When oxygen vacancy (V_O) in the vicinity of the Al2O3/Al0.25Ga0.75N(0001) interface (interface 2 between Al0.25Ga0.75N (N face, (000-1)) and amorphous Al2O3, 1.7 Å into the Al2O3, 3 Al nearest neighbours) is calculated with HISS (remark: one site in one model; a metastable level in HSE06; the defect moves or rebonds away from this site; the same calculation in HSE06 missed its lab check), the +1/0 CTL relative to the Al0.25Ga0.75N VBM is 2.53 eV.
We ran HISS on an N vacancy near the interface of Si3N4 deposited on the polar faces of Al0.25Ga0.75N (interface 2 between Al0.25Ga0.75N (N face, (000-1)) and amorphous Si3N4, 2.3 Å into the Si3N4, 3 Si nearest neighbours) (remark: one site in one model; one charge is only metastable; the glass itself may hold the carrier; the defect moves or rebonds away from this site; not converged with the cell's size; the same calculation in HSE06 missed its lab check) and found that its -1/-3 CTL relative to the Al0.25Ga0.75N VBM is 5.39 eV.
When an N dangling bond (backed by three Ga) near the interface of SiO2 on the polar faces of Al0.25Ga0.75N (in the Al0.25Ga0.75N, 1.1 Å away from interface 2 with SiO2, nitrogen face (000-1)) is calculated with HISS (remark: one site in one model; the same calculation in HSE06 failed its lab check on Si and SiC), the 0/-1 CTL relative to the Al0.25Ga0.75N VBM is 2.39 eV.